First-principles data

compound; symmetry; system; theory; remark; result
AgAu3; Pm-3m; same cell size and shape as Au3Zn; r²SCAN; doubtful; "density of states N(E) averaged over approximately EF ± 0.2 eV 0.248 states/eV per atom; mean Fermi speed 10.80 10⁵ m/s"
IrRh; Pmmm; -; LAK; -; density of states N(E) averaged over approximately EF ± 0.2 eV 1.072 states/eV per atom
Bi2RuAlO6; Fm-3m; at 6 GPa; LDA; -; density of states N(E) averaged over approximately EF ± 0.2 eV 0.441 states/eV per atom
VHfTaSe6; P3m1; +1.5% biaxial strain in the (0001) plane; optB88-vdW; -; "density of states N(E) averaged over approximately EF ± 0.2 eV 0.467 states/eV per atom; spin polarization P close to the Fermi level 41.07 %; maximum site-projected spin moment 1.308 μB"